{"formula": "CaAs₂Se₄", "sg": "#5", "xc": "r²SCAN", "formation energy [eV atom⁻¹]": -0.74}
{"formula": "Rb7Li5Cd3Mn2Fe2Se14", "sg": "F222", "xc": "HSE", "computed minimum direct energy gap [eV]": 2.32}
{"formula": "CoZnPF", "sg": "#62", "xc": "r²SCAN+rVV10", "formation energy [eV atom⁻¹]": -0.93}
{"formula": "ScGa₄N₅", "sg": "#160", "xc": "r²SCAN", "formation energy [eV atom⁻¹]": -0.87}
{"formula": "CsBaBi (101) surface", "sg": "#62", "xc": "r²SCAN+rVV10", "E_surf [J m-2]": 0.37}
{"formula": "Mg₂Al₄ZrTiN₈", "sg": "#1", "xc": "r²SCAN", "compression modulus [GPa]": 172}
{"formula": "Ti₂CrPt", "sg": "#225", "xc": "GGA-PBEsol", "modulus of rigidity (G) [GPa]": 78, "elastic modulus [GPa]": 207}
{"formula": "Ca₃Zn₂O₅", "sg": "#156", "xc": "r²SCAN", "atomic volume [Å³ per atom]": 13.0}
{"formula": "ZrWN₂ (101) surface", "sg": "#12", "xc": "r²SCAN", "electron work function [eV]": 3.09}
{"formula": "TiRhAs", "sg": "#62", "xc": "HSE06 with spin-orbit coupling", "SOC-included electronic gap at the HSE06 level [eV]": 0.00, "signed inversion gap at the HSE06 level (positive if normal, negative if inverted) [eV]": -1.64}
{"formula": "MnCoAsF", "sg": "#59", "xc": "r²SCAN+rVV10", "maximum on-site magnetic moment [μ_B]": 3.91, "saturation magnetisation μ_0M_s [T]": 0.00, "magnitude of the spin polarization at the Fermi level [%]": 0.00, "min(E_non-FM) − E_FM [meV per magnetic atom]": -9}
{"formula": "ZnSeBr₄", "sg": "#82", "xc": "r²SCAN", "magnetic moment [μB/atom]": 0.00}